Simulation summary

## α-Al2O3 (R-3c), C on Al's site next to Zr on Al's site, charge +1, spin 1/2, about C3 symmetry, nucleus: Zr with 6 O at 2.00 to 2.10 Å, part of the defect, 3.07 Å from the atom with the most spin
r2SCAN on HSE06 geometries results
remark: this charge is never the stable one; the isotropic part lacks core polarization; in a test radical the isotropic part was over 25% off the all-electron value
⁹¹Zr dipolar hyperfine term T (A∥ = a_iso + 2T): -0.38 MHz

## amorphous InGaZnO4 of low density (5.24 g/cm³), Ga atom (bonded to 4 O; 3.50 Å from the defect) at an O vacancy with one H 3.9 Å away (charge -1; as H on metal; the missing O was bonded to 2 In and 1 Ga; the metals nearest to the vacant site are In at 1.6 Å, In at 2.0 Å, In at 2.9 Å, In at 3.5 Å and Ga at 3.5 Å)
HSE06 on r2SCAN geometries results
remark: such values missed their lab check; a learned potential made the glass; metals trap two of the electrons, and in HSE06 such forms are almost never as stable as charge +1
C_Q(⁷¹Ga): -17.0 MHz

## antipolar orthorhombic Pbca Hf0.5Zr0.5O2 with 3.12% uncompensated O vacancies on the O sites, clamped to the polar phase's (111) plane at 0% biaxial strain, in its own lowest orientation, one quasi-random Hf16Zr16O62 cell
LDA results
remark: not checked against measurements
calculated E_gap (counting any defect levels): 1.38 eV

## 5-atom Mn nanocluster on β-Si3N4(10-10) whose surface holds 4.5 NH2 and 4.5 NH per nm², lowest form found, unreacted with the surface
rev-vdW-DF2 results
remark: the same calculation in r2SCAN+rVV10 missed its lab check
cluster binding energy per atom vs. separated adatoms on the surface (positive = bound): 1.11 eV
E_bind per atom, free-atom reference (positive = stable): 1.72 eV
energy cost of dividing into two surface-bound clusters with 3 and 2 atoms: 2.53 eV

## HfN (hafnium nitride) (#225), phosphorus trapped by the nitrogen vacancy, P next to 6 Hf
r2SCAN results
remark: not checked against measurements; the small cell strains the interstitial, raising its energy
Eb of interstitial P to the vacancy (no ZPE, Eb > 0 for attraction): 5.82 eV
vacancy trapping energy of interstitial phosphorus with zero-point correction (positive when trapping is favorable): 5.82 eV

## alpha-quartz germanium dioxide, complex of a nitrogen substitutional on oxygen and an aluminum substitutional on germanium, charge 0, spin 1, about C1 symmetry
PBEsol on HSE06 geometries results
net spin magnetization summed over all Al sites: 0.00 electrons
net spin magnetization summed over all Ge sites: 0.01 electrons
net spin magnetization summed over all N sites: 1.70 electrons
net spin magnetization summed over all O sites: 0.29 electrons

## amorphous SiO2 with 4.1 OH/nm², band of the Si-O stretch of OH bonded to Si (2 modes per cell) at the reacting site before the step O-H* + (O)2Hf(NEtMe)2* → (O)3Hf(NEtMe)* + HNEtMe (earlier: Hf(NEtMe)4 binds at O-H and loses NEtMe as HNEtMe, then the grafted group loses NEtMe as HNEtMe to another O-H), 1.5 nm² cell
rev-vdW-DF2 results
remark: such values missed their lab check in r2SCAN+rVV10; one small patch, and a learned potential made the glass
harmonic band position averaged over modes with intensities as weights: 963 1/cm

## a-SiO2 (low density) containing one interstitial Al atom, charge 0, mean over cells
r2SCAN results
remark: the glass is a bond-switching model; a saddle is unconfirmed
Bader charge of Al at the transition state of migration: 1.20 e
distortion energy of the amorphous matrix at the saddle point for migration: 3.83 eV

## wurtzite gallium nitride (#186), complex of a scandium substitutional on gallium and a cadmium substitutional on gallium, charge 0, spin 1/2, about Cs symmetry, nucleus: N with 2 Ga at 1.89 Å, 1 Sc at 2.04 Å and 1 Cd at 2.14 Å, 3.49 Å from the atom with the most spin
HSE06 results
isotropic part of the nitrogen-14 hyperfine tensor: 1.56 MHz
dipolar hyperfine coupling T of ¹⁴N (A∥ = A_iso + 2T): 3.51 MHz
¹⁴N quadrupole coupling constant e²qQ/h: -1.38 MHz
asymmetry parameter of the electric-field-gradient (EFG) tensor: 0.22
N↑ − N↓ in the atom's Voronoi cell: 0.065 electrons
net s-electron spin within the atom's projector augmented-wave sphere: 0.001 electrons

## reaction in which ClO⁻ in water oxidizes the silicon–silicon bond of the Si model cluster SiH(SiH3)(OH)-SiH3, 3 further explicit waters, etchant at 1 mol/L, one-step oxidation
ωB97M-V/SMD//B3LYP-D4 results
remark: this method missed its lab check
electronic energy of the reactant complex relative to the isolated reactants: -45.2 kJ mol⁻¹
electronic energy of the transition state relative to the separated reactants (2 Si-O bonds form, Si-Si breaks and O-Cl breaks): -30.2 kJ/mol
relative electronic energy of the product complex (separated reactants set to zero): -567.3 kJ mol⁻¹

## NbOI2-type TiOI2 monolayer, in a form with no polar shift, on its own relaxed lattice
LDA results
remark: not checked against measurements; rough, as the gap is nearly or fully closed; the gap closes away from the polar form, so it's sensitive to the k-mesh
E_rel (reference: polar structure): 1.48 meV per 8-atom cell

## WO3 with an amorphous structure, reaction W-O + HBr → W-Br + H-O of one molecule with one W-O bond, at one 1.7 Å bond picked for a low transition state, with the attacked W bonded to 5 O, and the leaving O to 1 W
PBE0-D3(BJ) on r2SCAN+rVV10 geometries results
remark: a learned potential made the glass; its cells are open ones, with large voids
calculated band gap at Γ of the host cell before the molecule is added: 4.42 eV
calculated zone-centre energy gap of the cell before the neighbouring molecule reacts: 4.40 eV

## hydroxylated monoclinic HfO2(-111) with 2.3×10¹⁴ cm⁻² terminal and 2.3×10¹⁴ cm⁻² bridging OH groups, reaction O-Zr(C5H5)(NMe2)2* + H2O → O-Zr(C5H5)(NMe2)(OH)* + HNMe2 (co-reactant's ligand exchange; following O-H* + ZrCp(NMe2)3 → O-Zr(C5H5)(NMe2)2* + HNMe2; the grafted Zr is bonded to two O of the surface), 1.31 nm² cell
r2SCAN+rVV10 results
qB(reacting Hf, TS): 2.72 e
qB(reacting Zr, TS): 2.44 e
qB(reacting N, TS): -1.25 e
qB(reacting O, TS): -1.27 e
qB(reacting H, TS): 0.57 e

## NbN/Al0.86Sc0.14N/NbN stack in short circuit ((0001)-oriented wurtzite film, N-terminated (111) electrodes), 8 cation planes thick, ordered alloy with zigzag chains of the rarer cation, rock-salt NbN strained to fit the film, single domain, planes counted from the interface that the polarization points away from
r2SCAN+rVV10 results
remark: not checked against measurements; an electrode reconstructed; an interface reacted
DOS at the Fermi level in cation layer 7: 0.00067 per eV per cation
DOS at the Fermi level in cation layer 8: 0.0032 per eV per cation

## *SiF2 → *SiF + *F on the Co/Si-terminated CoSi2(110) facet
RPBE//rev-vdW-DF2 results
remark: not checked against measurements
reaction energy with each species adsorbed separately: -0.19 eV

## hydrolysis of the Si–F bond in Si(SiH3)3–F (a cluster model of halogen-etched silicon) in aqueous solution, 2 further explicit waters, in pure water, associative path
PBE0-D3(BJ)/SMD//B3LYP-D4 results
remark: this method missed its lab check
free energy of the pre-reaction complex with respect to the isolated reactants at 25 °C: 22.6 kJ mol⁻¹
G_rel of the 1st TS (forming Si–O bond, 25 °C, zero at separated reactants): 72.9 kJ mol⁻¹
G(first intermediate, adduct) − G(separated reactants) at 25 °C: 67.3 kJ mol⁻¹
ΔG of the second intermediate vs. separated reactants (adduct, 25 °C): 74.2 kJ mol⁻¹
TS3 free energy relative to infinitely separated reactants (Si–F scission with 2 H transfers, T = 25 °C): 75.7 kJ mol⁻¹
relative free energy of the product complex (PC) at 25 °C, with the sum of the isolated reactants set to zero: 22.3 kJ mol⁻¹

## gas-phase ligand-exchange reaction Mo(CH2CHCH2)4 + Zn(C2H5)2 → Mo(CH2CHCH2)3(C2H5) + Zn(CH2CHCH2)(C2H5)
r2SCAN-D4 on a saddle from the learned potential OrbMol-v2 results
remark: not checked against measurements; DFT didn't confirm this saddle
singlet transition-state energy without ZPE relative to the free reactants: 112.4 kJ mol⁻¹

## gas-phase dissociative electron attachment e⁻ + PCl2(hmds) → PCl(hmds)⁻ + Cl, hmds: bis(trimethylsilyl)amido
ωB97M-V//ωB97X-D3(BJ) results
remark: not checked against measurements
minimum energy thermochemically required for the reaction at 0 K: 2.03 eV

## amorphous multicomponent oxide with In, Ga and Zn cations in a mole ratio of 3:2:1, Ga atom (bonded to 4 O; 3.07 Å from the defect) at an O vacancy holding one H (charge +1; as H on metal; the missing O was bonded to 1 In, 1 Ga and 1 Zn; nearest metals Ga at 1.8 Å, In at 2.1 Å, Zn at 2.3 Å, Ga at 3.1 Å and In at 3.7 Å)
LAK on r2SCAN geometries results
remark: such values missed their lab check; a learned potential made the glass
C_Q(⁷¹Ga): -20.9 MHz

## Mo-O bond breaking by F⁻(aq) in MoO3 modeled as a MoO2(OH)-OMoO2OH cluster, 3 further explicit waters, etchant at 1 mol/L, a path on which the metal first binds the new group
ωB97M-V/SMD//B3LYP-D4 results
remark: this method missed its lab check; the change with temperature is unreliable; the metal has fewer neighbors than in many solids, so may react far more easily than its film; the metal may hold too few waters; ωB97M-V's barriers on metals are below measured ones; forms with a further bridge, which can be much lower, were left out
Δ‡G at 80 °C (greatest increase from the reactants or any preceding local minimum): 36.1 kJ mol⁻¹
common logarithm of the transition-state theory (TST) rate per bond per second in 1 molar etchant at 80 °C: 7.5

## a-InZnO (In:Zn = 5:1), O atom (bonded to 3 In; 2.57 Å from the defect) at interstitial H (charge -1; as H on metal; nearest metals In at 1.9 Å, In at 1.9 Å, In at 2.3 Å, In at 3.0 Å and Zn at 3.6 Å)
r2SCAN results
remark: such values missed their lab check; a learned potential made the glass; usually not the lowest form at this charge
¹⁷O quadrupolar coupling constant C_Q: 4.49 MHz
EFG tensor asymmetry: 0.21

## SiF3CH3* dissociation to SiF2CH3* + F* over Si-terminated HfSi(210) (lattice constants b < c < a)
optB88-vdW//rev-vdW-DF2 results
remark: not checked against measurements
reaction energy with each species adsorbed separately: -0.59 eV

## layered hexagonal (held flat) Zn0.67Mg0.33O with Ca on 8.33% of the cation sites, stress-free, one quasi-random Zn28Mg16Ca4O48 cell
PBEsol results
remark: not checked against measurements
cell length a: 3.490 angstrom
c lattice parameter: 4.385 angstrom

## bilayer of a-SiO2 on top of a-InGaZnO4, O atom (bonded to 1 Zn at 1.99 Å and 2 In at 2.04 Å; 3.5 Å from the defect's centre; 1.2 Å into the amorphous InGaZnO4 from the interface) at an O vacancy with added H (charge +1; 1.3 Å into the amorphous SiO2 from the interface) in a stack
PBEsol ΔSCF on HSE06 geometries results
remark: atoms' shifts narrowly missed their lab check; one small model of the interface; includes a wider rearrangement of the stack; atoms move off their sites; the passivant doesn't stay bonded at the defect; a lower structure may be missing
O 1s chemical shift relative to the same atom in the absence of the defect: 0.05 eV
O 1s chemical shift due to initial-state effects, relative to the same atom in the defect-free system: 0.23 eV
final-state (screening) contribution to the O 1s binding energy shift relative to the same atom in the defect-free structure: -0.18 eV

## SiO2 on fully strained Si0.75Ge0.25(001) (a∥ = a_Si), Si dangling bond (backed by two Si and one Ge, a model of the Pb1 centre) near the interface, 1.0 Å into the Si0.75Ge0.25 from interface 1, total charge 0, reaction: Si• + NH3 → Si-NH2 + H
HSE06 + transition-state theory with a kT/h prefactor results
remark: one path at one site in one model; the bonds that change differ from those named; the released atom ends up bonded, not free; not checked against measurements
base-10 logarithm of the zero-point-corrected forward rate in s⁻¹ at 125 °C: -7.0
base-10 logarithm of the zero-point-corrected forward rate in s⁻¹ at 400 °C: 1.4

## the gas-phase dissociation Sb(NEtMe)2(OH)⁺ → Sb(NEtMe)(OH) + NEtMe⁺ (rearranged)
ωB97M-V//ωB97X-D3(BJ) results
remark: not checked against measurements
dissociation energy at 0 K: 0.43 eV

## amorphous multicomponent oxide with In, Ga and Zn cations in a mole ratio of 1:4:1, O atom (bonded to 1 In and 3 Ga; 3.44 Å from the defect) at interstitial H (charge +1; as a hydroxyl; nearest metals Ga at 2.3 Å, Zn at 2.3 Å, Ga at 2.4 Å, Ga at 2.5 Å and In at 2.8 Å)
LAK on r2SCAN geometries results
remark: such values missed their lab check; a learned potential made the glass
¹⁷O quadrupolar coupling constant C_Q: 3.50 MHz

## Ni2Al3 (#164), interstitial sulfur (S_{i}) diffusion, at rest S takes a site of Ni and pushes that atom out, in the fastest direction, within the (001) plane, under 1 bar each of H2S and H2, as if the solution stayed dilute and no compound formed
PBEsol + harmonic transition-state theory on rescaled r2SCAN geometries and vibrations results
remark: not checked against measurements; the lowest interstitial has a host atom off its site, which may take a high barrier to reach; in the undisturbed crystal it would dissolve less, bind to vacancies more strongly and perhaps move faster; one saddle of the network is mostly a move of host atoms, with an assumed prefactor; reaching this path from the most stable site may cost more
common logarithm of the permeability coefficient in atoms per metre per second at 100 °C: -5.4
common logarithm of the permeability coefficient in atoms per metre per second at 400 °C: 6.1
common logarithm of the permeability coefficient in atoms per metre per second at 800 °C: 11.4

## a-InGaO (In:Ga = 1:1), In atom (with a share of the trapped electrons; neighbours O at 2.11, 2.16, 2.19 and 2.44 Å; nearest metal Ga at 2.57 Å; 1.87 Å from the defect) at an O vacancy with one H 2.4 Å away (charge -1; as H on metal; the missing O was bonded to 1 In and 2 Ga; the metals nearest to the vacant site are Ga at 1.3 Å, In at 1.9 Å, Ga at 2.2 Å, Ga at 3.6 Å and In at 3.6 Å)
LAK on r2SCAN geometries results
remark: such values missed their lab check, which had only other elements; a learned potential made the glass; metals trap two of the electrons, and in HSE06 such forms are almost never as stable as charge +1
¹¹⁵In nuclear quadrupole coupling constant (C_Q): -373 MHz
EFG tensor asymmetry: 0.69

## reaction Ir(acac)(CO)2* → Ir(acac)(CO)* + CO* on Ir(111) precovered with 5.6 NH per nm², 1.61 nm² cell, acac: acetylacetonate
harmonic transition-state theory on r2SCAN+rVV10//rev-vdW-DF2 results
remark: the same calculation in rev-vdW-DF2 missed its lab check on clean surfaces' barriers; the layer has a lower arrangement that the search missed; the search may have missed a lower arrangement of the layer; may be too fast, as any rise to the separated fragments isn't counted
log10 of the forward rate constant in s⁻¹ at 200 °C: 4.6
log10 of the forward rate constant in s⁻¹ at 300 °C: 6.1
log10 of the forward rate constant in s⁻¹ at 400 °C: 7.2
decadic logarithm of the reactive sticking coefficient at 300 °C in the absence of blocking by the layer: 0.0

## gas-phase protolysis Ti(N(CH3)2)2Cl2 + CH3OH → Ti(N(CH3)2)2(CH3O)Cl + HCl
transition-state theory with Eckart tunneling on ωB97M-V//ωB97X-D3(BJ) results
remark: this method missed its lab check on rates
log₁₀ of the second-order rate constant (cm³ molecule⁻¹ s⁻¹) in the infinite-pressure limit at 100 °C: -17.2
log₁₀ of the second-order rate constant (cm³ molecule⁻¹ s⁻¹) in the infinite-pressure limit at 200 °C: -16.7
log₁₀ of the second-order rate constant (cm³ molecule⁻¹ s⁻¹) in the infinite-pressure limit at 300 °C: -16.4
log₁₀ of the second-order rate constant (cm³ molecule⁻¹ s⁻¹) in the infinite-pressure limit at 400 °C: -16.1

## Ag(111) surface carrying 1.2 adsorbed oxygen atoms per nm², with no termination before adsorption, 0.86 nm² cell
rev-vdW-DF2//r2SCAN+rVV10 results
remark: r2SCAN+rVV10 missed its lab check on level shifts
WF: 5.10 eV
work function change relative to the unmodified surface: 0.37 eV